DFT results

Formula & Space group & Case & Method & Remark & Near-Fermi-level density of states (DOS, window half-width ≈ 0.2 eV) [states/eV per atom] \\
\hline
Ag3Sn & P63/mmc & (0001) surface, 9.5 Å film & WC & - & 0.259 \\
Ca2RhGeSn & C2/m & (010) surface, 4.4 Å film & DFT-PBEsol & - & 0.859 \\
V$_{2}$MoCr (110) & P4/mmm, no. 123 & 8.4 Å film & DFT (LDA) & - & 1.057 \\
CaPtGeSi2 & I4mm & (100) surface, 8.5 Å film & DFT-PBEsol & doubtful & 0.354 \\